r2SCAN+rVV10 predicts that a gain peak (mostly the antisymmetric C-H stretch of CH3 bonded to C) in the infrared difference spectrum (after less before, reacting groups only, field normal to the surface, 20 cm-1 line width) of the step N-H* + Hf(NEtMe)4 → N-Hf(NEtMe)3* + HNEtMe on (101) surface of α-cristobalite SiO2 with 4.9 NH2 groups per nm² (1.6 nm² supercell) (remark: such values missed their lab check in r2SCAN+rVV10; one of several forms of this termination; the product may have lower forms) has a harmonic frequency ω of 3091 cm⁻¹.
r2SCAN+rVV10 gives the band of the N-H stretch of hydrogen-bonded NH3 bonded to Ga (the 2nd highest in wavenumber of 3 such; 3 modes per cell) on GaN(0001) covered by 3/4 ML NH2 + 1/4 ML NH3 at Ga atop sites (1.0 nm² supercell) (remark: the slab has an unscreened polarization field) a harmonic band position averaged over modes with intensities as weights of 3138 cm⁻¹ and a harmonic freq. (deuterated, H → D) of 2314 cm⁻¹.
rev-vdW-DF2 gives the band of the antisymmetric N-H stretch of NH2 bonded to Si (4 modes per cell) on silicon (100)-(2×1) surface with one NH2 group and one hydrogen atom per dimer and the groups lined up on one side of the row (1.2 nm² supercell) a harmonic band position averaged over modes with intensities as weights of 3455 cm⁻¹.
rev-vdW-DF2 gives the band of the scissor of NH2 bonded to Si (mixed with the antisymmetric deformation of CH3 bonded to N; one mode per cell) at the reacting site after the step N-H* + SiMe2(NMe2)2 → N-SiMe(NMe2)2* + CH4 on β-Si3N4(0001) functionalized with NH2 at 6.0/nm² and NH at 6.0/nm² (1.5 nm² supercell) (remark: such values missed their lab check in r2SCAN+rVV10; the product may have lower forms) a harmonic frequency ω of 1492 cm⁻¹.
rev-vdW-DF2 gives the band of the bend of CH bonded to two C and Hf (mixed with the C-C stretch of CH bonded to two C; the 3rd highest in wavenumber of 8 such; one mode per cell) at the reacting site after the step O-H* + Hf(MeCp)2Me(OMe) → O-Hf(MeCp)2(OMe)* + CH4 on hydroxylated α-Al2O3(0001) surface with 15.3 bridging OH groups per nm² (1.4 nm² supercell) (remark: such values missed their lab check in r2SCAN+rVV10; the product may have lower forms) a harmonic frequency ω of 1192 cm⁻¹.
RPBE at r2SCAN's lattice gives B on Si's site next to a vacancy of Si in zinc-blende SiGe in F-43m (an ordered alloy, charge -1, Cs symmetry, local vibrational mode: the 3rd highest of 3, mainly a stretch of Ge-B) (remark: another spin is lower in r2SCAN) a harmonic mode frequency ω (64-site supercell, Brillouin zone sampled at one point) of 503 cm⁻¹.
GGA-PBEsol gives the band of the N-H stretch of hydrogen-bonded NH2 bonded to Al (3 modes per cell) on AlN(0001) covered by 3/4 ML NH2 + 1/4 ML NH3 at Al atop sites (1.0 nm² supercell) (remark: the slab has an unscreened polarization field) a harmonic band position averaged over modes with intensities as weights of 3233 cm⁻¹.
r2SCAN+rVV10 gives the band of the bend of OH bonded to two Zr (the highest in wavenumber of 4 such; one mode per cell) at the reacting site after the step O-H* + MoO2Cl2 → O-MoO2Cl* + HCl on hydroxylated monoclinic ZrO2(-111), with 4.5 bridging OH per nm² (1.3 nm² cell) (remark: such values missed their lab check in r2SCAN+rVV10; the product may have lower forms) a harmonic frequency ω of 855 cm⁻¹ and a harmonic freq. (deuterated, H → D) of 626 cm⁻¹.
ωB97X-D3(BJ) gives gaseous VI3⁺ (doublet, cation of: vanadium triiodide) an ω_harm (mode 1 of 6, numbered by increasing wavenumber) of 30 cm⁻¹, an ω_harm (mode 2 of 6, numbered by increasing wavenumber) of 56 cm⁻¹, an ω_harm (mode 3 of 6, numbered by increasing wavenumber) of 56 cm⁻¹, an ω_harm (mode 4 of 6, numbered by increasing wavenumber) of 206 cm⁻¹, an ω_harm (mode 5 of 6, numbered by increasing wavenumber) of 416 cm⁻¹ and an ω_harm (mode 6 of 6, numbered by increasing wavenumber) of 416 cm⁻¹.
PBEsol at r2SCAN's lattice gives Si replacing Y paired with an Y-site vacancy in cubic yttria (charge -2, C1 symmetry, local vibrational mode: the 3rd highest of 4, mainly a stretch of O-Si) (remark: its lab check passed, but had no case like this) a harmonic frequency ω of 729 cm⁻¹.
HSE06 at r2SCAN's lattice predicts that a Mg-site vacancy paired with a H interstitial defect in magnesia in Fm-3m, no. 225 (charge -1, C4v symmetry, local vibrational mode: the 2nd highest of 2, a bend or wag of H across its bond to O, 2-fold degenerate) has a harmonic frequency ω of 857 cm⁻¹.
r2SCAN+rVV10 gives the band of the skeletal bend at CH bonded to two C (mixed with the bend of CH bonded to two C and Cu; C-C stretch of CH bonded to two C; the 2nd highest in wavenumber of 5 such; one mode per cell) at the reacting site after the step aniline → NHPh* + H* (aniline dissociates at a bond to H) on clean Cu(111) surface (0.9 nm² supercell) (remark: such values missed their lab check in r2SCAN+rVV10; the product may have lower forms) a harmonic frequency ω of 823 cm⁻¹.
HSE06 at r2SCAN's lattice gives the O self-interstitial paired with the O self-interstitial in monoclinic gallium(III) oxide (charge -2, Ci symmetry, local vibrational mode: the only one, mainly a stretch of O-O) (remark: its lab check passed, but had no case like this) a harmonic frequency ω of 1124 cm⁻¹.
HSE06 at r2SCAN's lattice gives N replacing Te paired with a H interstitial defect in sphalerite zinc telluride (charge 0, C3v symmetry, local vibrational mode: the 2nd highest of 5, a bend or wag of H across its bond to N, 2-fold degenerate) a harmonic mode frequency ω (64-site supercell, Brillouin zone sampled at one point) of 878 cm⁻¹.
ωB97X-D3(BJ) predicts that gaseous SnOI⁺ (singlet, rearranged, cation of: iodooxotin) has an ω_harm (mode 1 of 3, numbered by increasing wavenumber) of 141 cm⁻¹, an ω_harm (mode 2 of 3, numbered by increasing wavenumber) of 597 cm⁻¹ and an ω_harm (mode 3 of 3, numbered by increasing wavenumber) of 613 cm⁻¹.
rev-vdW-DF2 gives the band of the umbrella of SiH3 bonded to Si (one mode per cell) at the reacting site after the step Si2H6(g) → Si2H5* + H* (at two bonded surface atoms (bare Ge and bare Ge)) on H-terminated Ge(110) (apart from the reaction site) (1.4 nm² supercell) (remark: the product may have lower forms) a harmonic frequency ω of 834 cm⁻¹.
ωB97X-D3(BJ) gives gaseous CHFCl (name: chlorofluoromethyl radical) an ω_harm (mode 1 of 6, numbered by increasing wavenumber) of 413 cm⁻¹, an ω_harm (mode 2 of 6, numbered by increasing wavenumber) of 716 cm⁻¹, an ω_harm (mode 3 of 6, numbered by increasing wavenumber) of 868 cm⁻¹, an ω_harm (mode 4 of 6, numbered by increasing wavenumber) of 1194 cm⁻¹, an ω_harm (mode 5 of 6, numbered by increasing wavenumber) of 1310 cm⁻¹ and an ω_harm (mode 6 of 6, numbered by increasing wavenumber) of 3203 cm⁻¹.
RPBE at r2SCAN's lattice gives antisite C on the Si sublattice paired with F replacing C in 4H-silicon carbide in P6_3mc, no. 186 (4H polytype, charge -1, Cs symmetry, local vibrational mode: the only one, mostly of atoms other than the defect's C and F, in a phonon gap) (remark: its lab check passed, but had no case like this) a harmonic frequency ω of 726 cm⁻¹.
ωB97X-D3(BJ) gives gaseous Si(OH)⁻ (triplet, anion of: hydroxosilicon) an ω_harm (mode 1 of 3, numbered by increasing wavenumber) of 671 cm⁻¹, an ω_harm (mode 2 of 3, numbered by increasing wavenumber) of 786 cm⁻¹ and an ω_harm (mode 3 of 3, numbered by increasing wavenumber) of 3902 cm⁻¹.
ωB97X-D3(BJ) gives gaseous CdH2⁻ (doublet, anion of: cadmium dihydride) (remark: the ion is at best metastable) an ω_harm (mode 1 of 3, numbered by increasing wavenumber) of 304 cm⁻¹, an ω_harm (mode 2 of 3, numbered by increasing wavenumber) of 1471 cm⁻¹ and an ω_harm (mode 3 of 3, numbered by increasing wavenumber) of 1493 cm⁻¹.
PBEsol at r2SCAN's lattice predicts that a H interstitial defect paired with a H interstitial defect in anatase titania in I4_1/amd, no. 141 (charge +2, C2h symmetry, local vibrational mode: the 3rd highest of 4, shared by the defect's H and H) has a harmonic frequency ω of 891 cm⁻¹.
RPBE at r2SCAN's lattice gives C replacing O paired with Mg replacing Hf in monoclinic hafnia (charge +2, at a 3-fold site of O, C1 symmetry, local vibrational mode: the 3rd highest of 3) (remark: its lab check passed, but had no case like this; may lie within the host's longitudinal optical band) a harmonic frequency ω of 808 cm⁻¹.
HSE06 at r2SCAN's lattice gives interstitial B in C in Fd-3m (charge +1, Cs but nearly C2v symmetry, local vibrational mode: the highest of 2, mainly a stretch of C-B) (remark: the structure may be metastable in r2SCAN) a harmonic frequency ω of 1832 cm⁻¹.
GGA-PBEsol gives the band of the bend of OH bonded to Ga (the lower in wavenumber of 2 such; one mode per cell) on amorphous InGaZnO4 with 6.9 OH per nm² (1.2 nm² cell) (remark: such values missed their lab check in r2SCAN+rVV10; one small patch, and a learned potential made the glass) a harmonic frequency ω of 814 cm⁻¹.